KCdSb in P4/nmm, -0.75% uniaxial strain along [110] by r2SCAN+SOC (remark: doubtful: the gap is so narrow that the bands may be crossed or inverted) -> calculated bandgap energy 0.02 eV
K2TaVO6 in Fm-3m, cubic by MACE-MPA-0 (machine-learned potential) -> incompressibility 171 GPa
TaNiSi2 in I4/mmm, tetragonal by PBE -> N(E) within ~0.2 eV of EF 0.794 states/eV per atom, mean carrier speed at the Fermi energy 2.881 10⁵ m/s
SiO2 in Fddd, +3.6% uniaxial strain along [001], other dimensions held by PBEsol -> CBM effective mass 0.51 m0; vs lab value: SiO2 (amorphous): electron mass = 0.5 m_e (film, tunnelling effective mass, thermally grown thin oxide, Fowler-Nordheim tunnelling)
LaLuSc2O6 in I-42m, tetragonal by SevenNet-0 (machine-learned potential) -> lowest q = 0 optical phonon frequency ν_opt (minus sign if imaginary) -222.8 1/cm
In4PAs3 in R3m, rhombohedral, uniaxial [11-20] strain of -2.4% by MACE-MPA-0 (machine-learned potential) -> total energy per atom referenced to zero strain 3.338 meV atom⁻¹, σ (uniaxial, tension positive) -1.549 GPa
cubic SrRuO3 in Pm-3m, cubic by vdW-DF-C09 -> heat of formation -2.13 eV atom⁻¹
Mn2BiCl in P3m1, trigonal by PBEsol+U -> maximum site-projected spin moment 4.413 Bohr magnetons
InGaZnO4 in Imma, orthorhombic by PBE -> calculated bandgap energy 1.71 eV; vs lab value: InGaZnO4 (R-3m): band gap = 3.5 eV (single crystal)
Li2Co3VO8 in R-3m by vdW-DF-cx -> calculated direct gap Eg,dir 0.256 eV
PtGeO2 in R-3m by PBEsol -> (ρλ)_ab 10.70 10⁻¹⁶ Ω m²
LiAlTi2O6 in Pmm2, orthorhombic by r2SCAN (remark: doubtful: two programs disagree under PBEsol) -> mh* (harmonic average over directions) 1.741 m0
ZnSiN2 in P3m1, trigonal by vdW-DF-cx -> CBM effective mass 0.23 m0
TaVN2 in Amm2, orthorhombic by rSCAN -> N(E) within ~0.4 eV of EF 0.126 states/eV per atom
La3LiAu2O6 in C2/m, monoclinic by PBEsol -> V/N 18.6 Å^3/atom
BaHfNi4Al6 in P6/mmm, hexagonal by PBE (remark: doubtful: it includes the strain energy of another functional's geometry) -> heat of formation -0.36 eV atom⁻¹
SnSiO4 in F-43m, cubic by PBEsol+U -> CBM effective mass 0.49 m0
zinc-blende SiGe in F-43m by GFN1-xTB (tight binding) -> isotropic aggregate VP 5.971 km/s, polycrystalline shear wave velocity 3.299 km/s, Debye temperature from elastic constants 384.0 K
In3GaP4 in R3m, rhombohedral, -2.4% equibiaxial strain in (0001) by LAK -> mh* (harmonic average over directions) 0.265 m0
CsY2CAs in P4mm, tetragonal by PET-MAD-S 1.6 (machine-learned potential) (remark: without LO-TO splitting) -> highest Γ-point phonon frequency 357 1/cm
SnGeSi in Cm, monoclinic by PBE -> lattice parameter a 13.89 Å, unit cell dimension b 4.204 Å, c-axis lattice parameter 5.973 Å, D_calc 4.617 g/cm3, mean nearest-neighbor separation 2.499 Å, ∠(a, c) of the conventional cell 115.1 deg
ZrN in P63/mmc, hexagonal by PBEsol (remark: without LO-TO splitting) -> highest Γ-point phonon frequency 643 1/cm
NaIF2 in R-3m by PBEsol (remark: doubtful) -> mh* (harmonic average over directions) 3.133 m0
Ba2TiPbO6 in P4/mmm, tetragonal by SevenNet-0 (machine-learned potential) -> Hill-averaged shear modulus GH 74.48 GPa, polycrystalline Young's modulus (Hill) 185.4 GPa, C11 224.1 GPa, C12 74.61 GPa, C13 69.47 GPa, C33 215.8 GPa
BaGeF6 in R-3m, +0.8% biaxial strain in the (0001) plane by TPSS -> total energy per atom referenced to zero strain -1.180 meV atom⁻¹, mean in-plane stress (negative in compression) 0.794 GPa
Hg4Sn2S5Te in P3m1 by r2SCAN -> V/N 23.1 Å^3/atom
CuV2O6 in C2/m, monoclinic by PBE -> net magnetization 0.11 μ_B/atom
MgGa2Sb2 in R-3m, rhombohedral by PBE -> V/N 26.9 Å^3/atom
CdSiAs2 in P3m1, trigonal by LDA -> N(E) within ~0.2 eV of EF 0.357 states/eV per atom, mean carrier speed at the Fermi energy 4.178 10⁵ m/s
CoNi2Si6 in Immm by PBE -> N(E) within ~0.2 eV of EF 0.134 states/eV per atom
SnBiSbTe4, sheet by PBE -> VBM depth below vacuum 5.06 eV
Ag2CdTiO4 in P-3m1, trigonal by r2SCAN -> N(E) within ~0.2 eV of EF 0.872 states/eV per atom